formula & symmetry & theory & remark & magnetic moment per atom [μ_B/atom] \\
\hline
Cd1 Na2 O4 Si1 & Pc & r2SCAN & - & 0.00 \\
Co4 Y3 & Immm & r2SCAN & - & 0.00 \\
Pt9In2Bi & P4/mmm & r2SCAN & - & 0.00 \\
Pr2IrB10 & Pbam & r2SCAN & 4f moments left out & 0.00 \\
Mo15 S19 & P6_3/m & r2SCAN & the magnetic order is undecided & 0.03 \\
Si5 Ta6 & Ibam & r2SCAN & - & 0.00 \\
Ba1 Ge1 Mn1 S4 & Fdd2 & r²SCAN+rVV10 & - & 0.00 \\
Co8 Cu1 & I4/mmm & r2SCAN & - & 1.64 \\
Nb2MnB2 & P4/mbm & r2SCAN & - & 0.00 \\
AgMgGaSe3 & Cm & r²SCAN+rVV10 & - & 0.00 \\
As1 Cs2 F6 K1 & Fm-3m & r2SCAN & - & 0.00 \\
Mo1 Nb1 O4 & Cmmm & HSE06 & - & 0.00 \\
chalcopyrite MgSnAs2 & I-42d & r²SCAN+rVV10 & - & 0.00 \\
Ag1 Hf4 Ir1 & P4/mmm & r2SCAN & - & 0.00 \\
Ga2 Hf3 Ta1 & Fmm2 & r2SCAN & - & 0.00 \\
AgBO2 & Cc & r2SCAN & - & 0.00 \\